DFT results

DFT (PBEsol) predicts that the hafnium tantalum niobium carbide HfTaNbC₂ (Imm2, no. 44) has a lowest optical phonon at the zone centre (negative if imaginary) of 125.7 cm⁻¹.
DFT (PBEsol) predicts that Hf₂ZrGeO₈ (C222, no. 21) has a volume of 13.1 Å³ per atom.
DFT (PBEsol) predicts that Ga8As7Sb (P-4m2) (remark: without LO-TO splitting) has a highest zone-center phonon of 262 cm⁻¹.
MS2 predicts that TaRuAl intermetallic (I4mm, no. 107) has a formation energy of -0.45 eV per atom.